First-principles data

r2SCAN meta-GGA run on M-type lutetium tantalate, point defect Ca(Ta), 1 in every 4 substituted finished: total magnetization of the cell = 3 μ_B, largest local magnetic moment (spin contribution) = 0.646 μ_B
PET-MAD-S 1.6 (machine-learned potential) run on Ba2TiOF6 [Cc], Cl substituting for F (site 2 of 6), 1 in 24 finished: substitutional energy = 2.77 eV
r2SCAN meta-GGA run on In2Ga5P6As [P1], neutral point defect Vac(P) (site 1 of 6), relative to the pure elements, supercell of 42 atoms finished: ΔE_f = 2.94 eV
SOGGA run on Mg3Rh2NiIn3 [P-62m] finished: electronic density of states near the Fermi level (within about 0.4 eV) = 0.465 states/eV per atom
HSE06 hybrid DFT run on NiGe (nickel germanide) [P4/nmm], (0 0 1) slab, thickness t = 14.4 Å finished: theoretical energy gap = 0.00 eV
HISS run on Co2ZnSn4 [R-3m], (10-11) slab, thickness t = 10.8 Å finished: E_vac − E_F = 4.69 eV
DFT-LDA run on MnPSe4 [C2/m], sheet, layer count 1 finished: electronic density of states near the Fermi level (within about 0.2 eV) = 0.247 states/eV per atom, spin polarization near E_F = 5.60 %, largest local magnetic moment (spin contribution) = 2.566 μ_B
SevenNet-0 (machine-learned potential) run on CoNiCu3 [Imm2] finished: E_mix (ref. Co2Cu3 and Ni2Cu3, both Immm) = 24.45 meV/atom
GGA-PBEsol run on NbWO4 [I41md] finished: electronic density of states near the Fermi level (within about 0.4 eV) = 0.331 states/eV per atom, Hill-averaged shear modulus G_H = 108.1 GPa, Young's modulus (Voigt–Reuss–Hill average) = 287.4 GPa, elastic stiffness constant C11 = 543.4 GPa, elastic stiffness constant C12 = 99.57 GPa, elastic stiffness constant C13 = 206.0 GPa
SevenNet-l3i5 (machine-learned potential) run on Ni2Co3Ru5 [Amm2] finished: polycrystalline shear wave velocity = 2.767 km s⁻¹, Debye characteristic temperature from elastic data = 398.7 K
PET-OMat-S (machine-learned potential) run on KVCl6 [F-43m], (1 1 0) slab, thickness t = 13.6 Å finished: γ_surf = 0.01 J/m²
DFT-LDA run on BeZn2CdSeTe3 [Cm] (remark: doubtful: it includes the strain energy of another functional's geometry) finished: E_mix (ref. BeZn3SeTe3 and BeCd3SeTe3, both Cm) = 10.46 meV/atom